Formula, Space group, System, Theory, Remark, Result
L12 Ag3In (1 1 1), -, 9.6 Å film, BEEF-vdW, "doubtful: the k-mesh, or the interpolation on it, may be too coarse", density of states within about 0.2 eV of the Fermi energy 0.423 states/eV per atom
YHfPt6, "P4/mmm, No. 123", "point defect V_Pt[0] (next to 8 Pt and 4 Y), 32-atom cell", DFT-PBEsol, -, density of states within about 0.4 eV of the Fermi energy 0.479 states/eV per atom
Zr2Ni2GaSb (1 1 0), "I-42d, No. 122", 10.5 Å film, PBEsol+U, doubtful: it includes the strain energy of another functional's geometry, specific surface energy 1.99 J/m^2
zirconium monotelluride (ZrTe), "P-6m2, No. 187", "point defect P_Te, 1 in 18", DFT-PBEsol, -, density of states within about 0.4 eV of the Fermi energy 0.338 states/eV per atom
NaScAg2Cl6, R3, "Hg substituting for Ag (site 2 of 2), 1 in 8", DFT-PBEsol, -, substitutional energy 0.76 eV
NbPd7 (1 0 0), "I4/mmm, No. 139", 9.8 Å film, DFT (r2SCAN), -, theoretical band gap E_g 0.00 eV
TiVSi4, "C2/m, No. 12", -, AM05, -, density of states within about 0.4 eV of the Fermi energy 0.486 states/eV per atom
LaY5Al4, P4/mmm, -, DFT-PBEsol, -, min. optical phonon freq. at Γ (imag. as negative) 56.33 cm^-1
InAlCl6, "C2, No. 5", "two-dimensional structure, 1 layer", HISS, -, theoretical lowest direct bandgap 6.206 eV
HfTi4C5, R-3m, "neutral Ti vacancy (site 2 of 2), 40-atom cell, from the pure elements", DFT-PBEsol, -, E_form 9.51 eV
MgCd4S2Te3, R3m, "(11-20) surface, 4.4 Å film", hybrid DFT (HSE06), -, theoretical lowest direct bandgap 3.047 eV
CaHgBr2, R-3m, "(11-20) surface, 10.4 Å film", hybrid DFT (HSE06), -, specific surface energy 0.17 J/m^2
CaCoSi, "P4/nmm, No. 129", "point defect Mn_Co, 1 in 8", DFT (r2SCAN), -, density of states within about 0.4 eV of the Fermi energy 0.603 states/eV per atom
ZrTa2NbN4, P-6m2, "neutral Nb vacancy, 32-atom cell, from the pure elements", AM05, doubtful: it includes the strain energy of another functional's geometry, E_form 2.63 eV
Zr2AgAl, P4/mmm, "neutral Al interstitial, 32-atom cell, from the pure elements", DFT-PBEsol, -, E_form 1.89 eV
MgHfPtZn (1 1 0), "F-43m, No. 216", 9.1 Å film, PET-OMAD-S (machine-learned potential), -, specific surface energy 1.42 J/m^2